RbMg4Bi3 [P4/mmm] by PBEsol+D3(BJ) (remark: doubtful: it includes the strain energy of another functional's geometry) => energy of formation -0.33 eV per atom
Fe$_{3}$Ru$_{2}$Pt$_{4}$Ni$_{3}$ [P2/m] by GGA-PBEsol (remark: not the ground state) => volume 12.8 Å³ per atom
Hf3Ta4N7 [C2/m] by GGA-PBEsol => density of states within about 0.4 eV of the Fermi level 0.302 states/eV per atom, shear modulus (Hill average) 136.5 GPa, Young's modulus (Hill average) 356.3 GPa, Poisson's ratio (Hill average) 0.305, longitudinal speed of sound in a polycrystal 5.738 km/s, transverse speed of sound in a polycrystal 3.040 km/s
Ga4NP2Sb [Pmm2] by r²SCAN => energy of formation -0.21 eV per atom
C$_{6}$H$_{10}$ClNPbS$_{2}$ [P-1] by HSE06+D3 => mean electron mass 1.44 electron masses
ordered Hf$_{0.5}$Ti$_{0.5}$Ir$_{3}$ [Fm-3m] by r²SCAN => calculated band gap 0.00 eV
zinc silicon diphosphide [Pna2$_{1}$], -0.75% uniaxial deformation along [100] by r2SCANh => onset of strong absorption (10 per μm) 3.471 eV, reflectance at 589 nm 27.52 %, refractive index at 589 nm 3.207, extinction coefficient at 589 nm 0.000, refractive index at 193 nm 2.185, extinction coefficient at 193 nm 2.809 [lab value: unstrained ZnSiP2 (I-42d): refractive index = 3.06 (at 900 nm, in the basal plane, 300 K)]
LaAuCuGa$_{2}$ [P4/nmm] by OFR2 => density of states within about 0.2 eV of the Fermi level 0.568 states/eV per atom